DFT results

Ba2CaAs2 in P2_1/c / r2SCAN+rVV10 / volume 35.2 Å³/atom
(11-20) GeAs2Te4 surface in R3m / r2SCAN+D4 (remark: perhaps lowered by a distortion) / surface energy 0.44 J/m2
sillenite-type Bi12GaO20 / r2SCAN+rVV10 / shear modulus 34 GPa / Young's modulus 89 GPa
MnHfF6 in Fm-3m / r2SCAN+U / density 4.15 g/cm³ / energy above competing phases 0 meV/atom; vs experimental value: density = 4.25 g/cm³ (X-ray density, X-ray powder diffraction)
Rb16K7PbRh8Cl48 in Cm / r²SCAN / bulk modulus 10 GPa
(111) CaY16Zn7S32 surface in P-43m / r²SCAN / surface energy 0.72 J/m2
La3Ag4Al4 in Immm / r²SCAN / volume 23.6 Å³/atom
Ta2VIr in Fm-3m / r²SCAN / shear modulus 100 GPa / Young's modulus 265 GPa
Ca3ZnV4(PO4)8 in C2/m / r2SCAN+U / net magnetic moment 0.00 μB/atom
MgZnSeS in Pna21 / the study of doping limits (r2SCAN+rVV10, against HSE06's band edges) / p-type doping limit above the valence-band top 0.00 eV / n-type doping limit below the conduction-band bottom 0.16 eV
Na2ReO3 in P2_1/m / r2SCAN+rVV10 / bulk modulus 127 GPa
ZrMn6Ge6 in P6/mmm, (10-11) surface / RPBE / work function 4.35 eV
12R-PbI2 / r2SCAN+rVV10 / calculated band gap 2.60 eV; vs experimental value: PbI2 (P-3m1): band gap = 2.3 eV
Sc3MnC3 in Cmcm / r²SCAN / formation energy -0.51 eV/atom
TaFeGe in Pnma / r2SCAN+rVV10 / volume 14.4 Å³/atom
CoTi2O5 in Cmcm, (110) surface, on: cation / r2SCAN+U / adsorption energy of CO on a metal or metalloid ion -0.63 eV / adsorption energy of H2O on a metal or metalloid ion -0.93 eV / adsorption energy of CO on a metal or metalloid ion less that of H2O 0.31 eV
LiGe2Te3 in Pnma / r2SCAN+rVV10 / shear modulus 18 GPa / Young's modulus 46 GPa
(0001) Zr5Sn3O surface in P6_3/mcm / GGA-PBEsol / work function 3.42 eV
In31TcTe16Se32 in Cm / r2SCAN+rVV10 / bulk modulus 18 GPa
Mn3Al4 in Immm / r²SCAN / shear modulus 65 GPa / Young's modulus 150 GPa
(10-1) Sr3Ga2As4 surface in C2/c / r²SCAN / surface energy 0.46 J/m2
Zr4AlN2 in P6_3/mmc / r²SCAN / cohesive energy 6.39 eV/atom / states at Fermi level 0.575 per eV per atom
Li2SiS3 in Cmc2_1 / evGW0 / calculated band gap 5.42 eV
KAlSe2 in I4/mcm / HSE / calculated band gap 3.93 eV